Calculated properties

1. Cu3Ni4 in I4/mmm, +1.5% (001) biaxial strain: r²SCAN volume 11.0 Å³ per atom
2. Sr2CdSb2 in Cmc21: r²SCAN volume 34.2 Å³ per atom
3. CoGeHf in Pnma, +3% (010) biaxial strain: PET-OMat-S (machine-learned potential) volume 15.6 Å³ per atom
4. NiVO4 in C2/m, +1.5% uniaxial strain along [010]: MACE-MPA-0 (machine-learned potential) volume 11.8 Å³ per atom